Calculated properties

| compound | space group | system | method | result |
|---|---|---|---|---|
| Ba₂TeSe(10-14) | No. 166 | terminated by Ba₂TeSe over Ba₂TeSe | r2SCAN+rVV10 | perpendicular relaxation of the outermost barium atoms away from the slab's central plane -0.07 Å; perpendicular relaxation of the outermost selenium atoms away from the slab's central plane -0.09 Å; perpendicular relaxation of the outermost tellurium atoms away from the slab's central plane 0.08 Å |
| GaₓAl₁₋ₓSb (x = 0.756) | No. 216 | configurationally random alloy | hybrid DFT (HSE06) | calculated electronic band gap 1.17 eV |